First-principles data

Formula  Symmetry  Case  Method  Remark  Result
Cr-Mn-Rh compound Cr₅MnRh₆  Cmmm, #65  -  r2SCAN  not the ground state  density of states within about 0.4 eV of the Fermi level 1.080 states/eV per atom; spin polarisation near the Fermi level 24.73 %; largest spin moment on one atom 3.452 μB
tin germanide (SnGe₁₁)  P1, #1  As dopant on a Ge site (As_Ge) (site 9 of 11), 1 of 33 replaced  optPBE-vdW  -  density of states within about 0.4 eV of the Fermi level 0.144 states/eV per atom
titanium nickel oxide (Ti₄Ni₂O)  Fd3̄m, #227  -  BEEF-vdW  -  density of states within about 0.4 eV of the Fermi level 1.105 states/eV per atom; spin polarisation near the Fermi level 6.72 %; largest spin moment on one atom 0.290 μB
D022 TiAl₃  -  Au dopant on an Al site (Au_Al) (site 1 of 2), 1 of 27 replaced  vdW-DF2  -  density of states within about 0.4 eV of the Fermi level 0.545 states/eV per atom
Y-Ni-Au compound Y₃Ni₂Au₂  P1̄, #2  -  PBEsol  -  density of states within about 0.4 eV of the Fermi level 0.666 states/eV per atom
barium titanium ruthenium oxide (Ba₂TiRuO₆)  P4/mmm, #123  neutral vacancy on the O sublattice (V_O) (next to 2 Ru), periodic cell with 40 atoms  r2SCAN  -  density of states within about 0.4 eV of the Fermi level 0.241 states/eV per atom; spin polarisation near the Fermi level -4.02 %; net spin moment of the cell 5.62 μB; largest spin moment on one atom 1.308 μB
Zr₂Pt₄S₆AsSe₅  Cm, #8  two widely spaced dopants  rev-vdW-DF2  -  density of states within about 0.4 eV of the Fermi level 0.213 states/eV per atom
Yb₉Si₁₃Ge₂  R3, #146  two widely spaced dopants  r2SCAN-L  doubtful  density of states within about 0.4 eV of the Fermi level 0.366 states/eV per atom
hafnium zirconium niobium nitride (HfZr₄NbN₆)  P3m1, #156  -  r2SCAN+D3(BJ)  -  density of states within about 0.4 eV of the Fermi level 0.328 states/eV per atom
Mg-Y-Au-Zn compound Mg₂Y₃Au₃Zn  Cm, #8  neutral Y antisite on the Mg site (Y_Mg), periodic cell with 27 atoms  HSE06  -  density of states within about 0.4 eV of the Fermi level 0.587 states/eV per atom
HfTi4S4Se6  P3m1  -  r2SCAN-L  -  density of states within about 0.4 eV of the Fermi level 0.325 states/eV per atom
Ta₂Mo₃S₅Se₅  P1, #1  Sb dopant on a Mo site (Sb_Mo) (next to 4 S and 2 Se), 1 of 6 replaced  rVV10  -  density of states within about 0.4 eV of the Fermi level 0.437 states/eV per atom